Calculated properties

With r²SCAN, we obtain for the (010) facet of Ni5Si (#65) (15.3 Å slab) (remark: doubtful) a surface energy γ of 2.56 J/m^2. With GGA-PBEsol, we obtain for the (100) facet of Mn2Fe5Al (#139) (5.8 Å slab) (remark: doubtful) a surface energy γ of 2.87 J/m^2.